Simulation summary

| compound | space group | functional | remark | calculated energy gap [eV] |
|---|---|---|---|---|
| monoclinic Er2HfS5 | C2/m | r²SCAN+rVV10 | 4f levels left out | 1.69 |